Calculated properties

HSE06 run on Br1 Cl2 Cu2 Hg1 I1 (space group P1, #1) finished: calculated E_gap = 1.8 eV
HISS run on GeSi3 (space group C2/m), on the lattice of SnSi3 finished: calculated E_gap = 1.5 eV
LDA run on Ca3 Pb1 S4 (space group P4/mmm, #123), P = 8 GPa finished: calculated E_gap = 0.6 eV
HSE06 run on C1 N2 Ru3 (space group Amm2, #38), constrained to the Ta3CN2 lattice finished: calculated E_gap = 0.0 eV
B1WC run on Fr4ZnSb2 (space group R-3m) finished: calculated E_gap = 1.3 eV
HSEsol run on rock-salt BaO (space group Fm-3m, #225), P = 8 GPa finished: calculated E_gap = 2.9 eV; vs measured: BaO (Fm-3m) at ambient pressure: band gap = 4.2 eV (single crystal)
GW (G0W0 from HSE06) run on B1 Nb1 O4 (space group F-43m, #216) finished: calculated E_gap = 7.1 eV
r2SCAN+rVV10 run on Al1 Pd1 Zr1 (space group P6_3/mmc, #194) finished: calculated E_gap = 0.0 eV